Computed values

Ba2PtPuO6 [C2/m] was studied in r²SCAN, where its electron density of states mass equals 3.6 m_e, its effective density of conduction states at 300 K equals 1.7e+20 per cm³, its distance to the next conduction band of its spin equals 0.04 eV, its distance to the conduction bottom of the other spin equals 1.08 eV, its hole mass equals 0.78 m_e and its hole density of states mass equals 1.5 m_e.
Within r2SCAN+rVV10, TlNdBr4 [C2/c] is found to have a hole mass (along b) of 0.87 m_e, a hole mass (at 9° from [101]) of 1.3 m_e and a hole mass (along [10−1]) of 5.0 m_e.
MgAl8 [I4/mmm] was studied in r²SCAN, where its interband ε2 (0.5 eV) equals 138, its interband ε2 (0.75 eV) equals 90, its interband ε2 (1 eV) equals 48, its interband ε2 (1.25 eV) equals 30, its interband ε2 (1.5 eV) equals 31 and its interband ε2 (2 eV) equals 28.
Within r2SCAN+U shifted to the HSE06 gap, Cr3Am(BO3)4 [C2] is found to have a refractive index at 589 nm (at 43° from a) of 1.85, a refractive index at 589 nm (at 21° from c) of 1.93 and a refractive index at 589 nm (along b) of 1.94.
Within r²SCAN, Rb3PuNb2O8 [P-3m1] is found to have a site moments (Pu) of 4.39 μB.
Within r²SCAN, Ag2Cr3NbS8 [C2] is found to have an elastic constant (C46) of 9.4 GPa.
Sc3Mg3PdPt2 [P-62m] was studied in r²SCAN, where its interband ε2 (3 eV) equals 8.4 and its interband ε2 (5 eV) equals 6.3.
Rb3PmTb2Se6 [C2/m] was studied in r2SCAN+rVV10 shifted to the HSE06 gap, where its refractive index at 589 nm (perpendicular to the ab plane) equals 2.31, its refractive index at 589 nm (along b) equals 2.47 and its refractive index at 589 nm (along a) equals 2.47.
Within r²SCAN, Cs2ZnO2 [P21/c] is found to have a nearest neighbours (Zn–O) of 1.84 Å and a nearest neighbours (Cs–O) of 2.88 Å.
Within r²SCAN, Y3RhPt2Zn3 [P-62m] is found to have a wavelength (dip in reflectance) of 510 nm and a reflectance (dip in reflectance) of 42 %.
langasite-type SNGS was studied in r2SCAN shifted to the HSE06 gap, where its refractive index at 589 nm (across c) equals 1.80 and its refractive index at 589 nm (along c) equals 1.85.
Y4Ga3Si [Pmm2] was studied in r²SCAN, where its shear modulus equals 54.0 GPa, its Young's modulus equals 131 GPa, its Poisson ratio equals 0.22, its density equals 5.27 g/cm³, its hydrostatic bulk modulus equals 77.0 GPa and its universal anisotropy index equals 0.30.
Within r²SCAN, La2CuAu3Ge4 [P-4m2] is found to have a colour CIELAB (L*) of 78, a colour CIELAB (a*) of 0.00, a colour CIELAB (b*) of 1 and a colour CIELAB (C*) of 1.
Within r2SCAN+rVV10, Cs3KOBr2 [Immm] is found to have an energy of formation of -1.67 eV per atom.
Within r2SCAN + spin-orbit coupling, Na3TlCl6 [C2] is found to have a valence spin splitting of 0.00 meV and a conduction spin splitting of 0.00 meV.
Within r²SCAN, BaSiF [R-3m] is found to have a mean Bader charge (Ba) of 1.48 e, a mean Bader charge (Si) of -0.62 e and a mean Bader charge (F) of -0.86 e.
Within r²SCAN, Ca5Pt2Ga [I4/mcm] is found to have a bulk modulus of 44 GPa.
LiScP2S6 [P-31c] was studied in r2SCAN+rVV10 shifted to the HSE06 gap, where its refractive index at long wavelengths equals 2.39, its electronic permittivity equals 5.72, its refractive index at 589 nm equals 2.52, its birefringence at long wavelengths equals 0.245, its birefringence at 589 nm equals 0.288 and its Abbe number equals 14.
Sc3AgO [Cmcm] was studied in r²SCAN, where its resistivity times mean free path along worst axis equals 49.9 ×10⁻¹⁶ Ω m² and its spin polarisation of current equals -12 %.
C7H9AgF4O4S2 [P-1] was studied in r2SCAN + spin-orbit coupling, where its valence spin splitting equals 0.00 meV, its valence spin splitting coefficient α equals 0.00 eV Å, its conduction spin splitting equals 0.00 meV and its conduction spin splitting coefficient α equals 0.00 eV Å.
Ba2InTiS5 [Cmc21] was studied in r2SCAN+rVV10, where its volume equals 25.0 Å³ per atom.
CaMg3Ga2 [C2/m] was studied in r²SCAN, where its calculated band gap equals 0.00 eV.
Within r²SCAN, Ag2Zn2TeO6 [C2/m] is found to have an elastic constant (C11) of 164 GPa, an elastic constant (C12) of 74.5 GPa, an elastic constant (C13) of 15.8 GPa, an elastic constant (C22) of 182 GPa, an elastic constant (C23) of 38.6 GPa and an elastic constant (C33) of 206 GPa.
CaRh4Ga2Si [R-3m] was studied in r²SCAN, where its electrons per atom (filled shells, Rh 4d) equals 8.5, its band centre from the Fermi level (filled shells, Rh 4d) equals -2.61 eV, its electrons per atom (filled shells, Ga 4s) equals 1.2, its band centre from the Fermi level (filled shells, Ga 4s) equals -7.09 eV, its electrons per atom (filled shells, Ga 4p) equals 2.2 and its band centre from the Fermi level (filled shells, Ga 4p) equals -3.38 eV.